{"compound": "Y₄Te₃Se₂S₂", "space_group": "C2, monoclinic", "method": "r2SCAN", "cell volume per atom [Å^3/atom]": 29.1}
{"compound": "GaSbNAs", "space_group": "Pmn21", "method": "WC", "cell volume per atom [Å^3/atom]": 20.0}